Calculated properties

crystal; symmetry; case; method; remark; electron effective mass m* [mₑ]; experimental value
Lu2Si2O7; Fd-3m; -; r2SCAN; -; 1.22; -
BiSbO4; I41/amd; on the lattice of BiVO4; MS0; doubtful; 0.84; -
ordered Hg0.25Zn0.75Te; I-42m; -; PBEsol; -; 0.05; -
BiTaO4; P-4m2; -; r2SCAN; -; 0.87; -
C6H4BCl3N2Se; C2/m; -; TASK; -; 2.89; -
Ba3SnS4; P4/mmm; -; BEEF-vdW; -; 0.25; -
PbCd2ZnSe4; P1; -; SCAN; -; 0.37; -
Kr; P63/mmc; -; rVV10; -; 0.43; Kr (solid, Fm-3m): electron mass = 0.5 m_e (from Wannier series of methyl iodide impurity, impurity absorption spectra)
BaZrN2; P4/nmm; uniaxially strained by +1.5% along [001]; r2SCAN+rVV10; -; 0.32; -
CsClF2; R-3m; -; HLE17; -; 2.73; -
TiAlTa2O8; I-4; with the lattice vectors of YAlTa2O8; r2SCAN; doubtful; 2.30; -
C14H12Ag2F6N4O4; P-1; -; HSE06+D3(BJ); doubtful; 4.01; -
HgAsP; R3m; -; r2SCAN; -; 0.25; -
beta-acetonitrile (C2H3N); -; P = 2 GPa; TASK; -; 1.15; -
KAu2AsO4; I222; -; r2SCAN; -; 0.49; -
Cs2NaScCl6 double perovskite; Fm-3m; -2% biaxial strain in the (001) plane; HSE06; doubtful; 2.41; -
TiSHCl; R3m; -; r2SCAN+D3(BJ); -; 1.68; -
Ba4Ga6O12S; I-43m; with the lattice vectors of Sr4Ga6O12S; r2SCAN; -; 0.43; -
BeHg3S4; P-43m; at 1 GPa; rMGGAC; -; 0.17; -
SiSe2; P-3m1; -; M06-SX; -; 0.30; -
C7H5NO5; P-1; (001) biaxial strain, ε = -0.75%; N12; -; 3.96; -
C20Cl14N4; P-1; P = 3 GPa; PBEsol+D3(BJ); -; 1.75; -
YAlN2; C2/m; with the lattice vectors of YScN2; PBEsol; -; 0.40; -
CdPb4S5; I4/mmm; uniaxial [100] strain of +2%, laterally clamped; r2SCAN; -; 0.26; -